Within HSE06, lithium vanadium molybdenum oxide (LiVMoO₆) (R3) is found to have a calculated energy gap of 3.80 eV.

Within HSE06, MnCoNaGeO₆ (P312) is found to have a calculated energy gap of 4.02 eV.